We ran DFT-PBEsol on Nb2GaAl3 [R-3m] (on the lattice of Hf2GaAl3) and found that its DOS near EF (about ±0.2 eV) is 0.636 states/eV per atom.